[DFT (r2SCAN)] YRe4P2 (P42/mnm), partner: sapphire(0001): r2SCAN work of adhesion Wad to α-Al₂O₃(0001) = 1.44 J m⁻², W_adh/(2γ_film) on a sapphire(0001) substrate calculated with r²SCAN = 0.29
[DFT (r2SCAN)] YTa2N4 (Cmcm): r2SCAN work of adhesion Wad to α-Al₂O₃(0001) = 1.59 J m⁻², W_adh/(2γ_film) on a sapphire(0001) substrate calculated with r²SCAN = 0.42
[DFT (r2SCAN)] Ta3MoNi2B4 (Amm2): r2SCAN work of adhesion Wad to α-Al₂O₃(0001) = 2.10 J m⁻², W_adh/(2γ_film) on a sapphire(0001) substrate calculated with r²SCAN = 0.33
[DFT (r2SCAN)] ScNiAl (Cmcm), partner: sapphire(0001): r2SCAN work of adhesion Wad to α-Al₂O₃(0001) = 2.40 J m⁻²